{"compound": "monoclinic GeMoO4", "space_group": "P2/c", "method": "r2SCAN+U", "atomic volume [Å^3/atom]": 10}
{"compound": "monoclinic NiCu26Ge3", "space_group": "Pm", "method": "PBEsol", "incompressibility [GPa]": 160}